First-principles data

1. V_O defect in the interface region of Si4O5N2 on Si(001), 0.8 Å into the amorphous Si4O5N2 from interface 1, total charge +1, reaction: among the atoms of Si-H-Si, a step that breaks Si-H and forms N-H: HISS (remark: one path at one site in one model; not checked against measurements) reaction energy (final less initial state) 1.57 eV
2. transition state for SiCl3(CH2CH2CH3) + SiH(NH2)3 → SiHCl2(CH2CH2CH3) + SiCl(NH2)3 in the gas phase, singlet path; second reactant: a molecular model of a hydride on nitride; surface modeled: silicon nitride: ωB97X-D3(BJ) Si-Cl distance (forming bond) 2.59 Å, Si-Cl Mayer bond order (forming bond) 0.36
3. bare (101) surface of anatase TiO2, ordered monolayer of the carboxylic acid C13H10O2 (R-COOH → RCOO* + H*, R = biphenyl-4-yl, H* on a surface anion), packing density 2.58 molecules/nm², 1 per supercell: rev-vdW-DF2 mean number of bonds to the surface 2 per molecule, mean bond length from the molecule's O to the surface's Ti 2.08 Å
4. rutile cell of 12 TiO2 formula units in which 2 Mg and 4 Ta occupy Ti sites, lowest arrangement found, stress-free, space group Cmmm: r2SCAN+rVV10 (remark: not checked against measurements) largest displacement of O from its ideal site 0.10 Å
5. O_i defect in amorphous In-Ga oxide, cation ratio In:Ga = 2:1, at a site where it rests at charge 0 as a peroxide ion, with O bonded to Ga at 2.14 Å, In at 2.24 Å, In at 2.44 Å, and O bonded to Ga at 2.05 Å, In at 2.23 Å, In at 2.40 Å, In at 2.63 Å: HSE06 (relaxed in HSE06) (remark: a learned potential made the glass; not checked against measurements, and a related check on crystals missed; one site in one model) transition level below conduction band (0/-1) 1.03 eV, transition level below conduction band (-1/-2) 1.47 eV, transition level above valence band (0/-2) 1.34 eV, transition level above valence band (0/-1) 1.55 eV, transition level above valence band (-1/-2) 1.12 eV
6. interstitial Cr inside the layer in free-standing monolayer 2H-WSe2: DFT-HSE06 (remark: the same atoms are lower as another defect; a hybrid suits the metal reservoir poorly; not checked against measurements) formation energy when neutral (from bcc Cr) 4.49 eV
7. alpha-quartz SiO2, (P_Si–V_O) defect complex, charge 0, spin 1/2, about C1 symmetry, nucleus: P with 3 O at 1.60 to 1.64 Å, part of the defect, 2.62 Å from the atom with the most spin: PBEsol on HSE06 geometries (remark: the isotropic part lacks core polarization; in a test radical the isotropic part was over 25% off the all-electron value) isotropic ³¹P hyperfine coupling a 1673 MHz, axial ³¹P hyperfine coupling b (A∥ = a + 2b) 72.9 MHz
8. t-Hf0.5Zr0.5O2 (space group P42/nmc) co-doped with 12.5% Gd and 6.25% Ti on cation sites plus 3.12% compensating V_O per O site, fully relaxed Hf13Zr13Gd4Ti2O62 supercell, one special quasi-random structure: DFT (LDA) (remark: the same calculation in r2SCAN+rVV10 missed its lab check; the tetragonal cell is distorted, and is tetragonal only on average) mean static permittivity (at fixed strain) 42.2, lowest principal static permittivity (at fixed strain) 23.2, middle principal static permittivity (at fixed strain) 36.0, highest principal static permittivity (at fixed strain) 67.2
9. calcium and silicon co-doped zinc blende AlN, 16.7 at.% Ca and 16.7 at.% Si on the cation sublattice, fully relaxed Al32Ca8Si8N48 supercell, one special quasi-random structure: DFT-PBEsol (remark: the same calculation in HSE06 missed its lab check) calculated band gap (counting any defect levels) 2.17 eV
10. dimer-reconstructed Si(100)-(2×1) surface with each dimer atom capped by one Cl, etch step (*Si)SiCl3 + Cl2(g) → *SiCl + SiCl4(g) (Cl2 breaking the last Si-Si back bond; once the site has reacted with 2 Cl2), A = 1.18 nm² per surface cell: r2SCAN+rVV10 (remark: not checked against measurements; includes the strain of a crowded layer) reaction energy (from the separated reactants to the separated products) -4.52 eV
11. surface reaction BO(ads) → B(ads) + O(ads) on Mo(110): harmonic transition-state theory on RPBE//rev-vdW-DF2 log10 of the forward rate constant in s⁻¹ (200 °C) 1.3, log10 of the forward rate constant in s⁻¹ (300 °C) 3.3, log10 of the forward rate constant in s⁻¹ (400 °C) 4.7, log10 of the backward rate constant in s⁻¹ (300 °C, per site at unit coverages) 1.7
12. gaseous WOBr, name: bromooxotungsten: ωB97M-V//ωB97X-D3(BJ) (remark: not checked against measurements; a ground state's spin is unsure) adiabatic electron affinity 1.99 eV, anion vertical detachment energy 2.12 eV